DFT results

Crystal; Space group; Method; Result
tetragonal MgSiTe4Tl2; I-42m, #121; hybrid DFT (HSE06); volume 32.4 Å^3/atom
tetragonal Al4YZr5; P4/mmm, #123; PET-OMat-S (machine-learned potential); E_f -0.31 eV atom⁻¹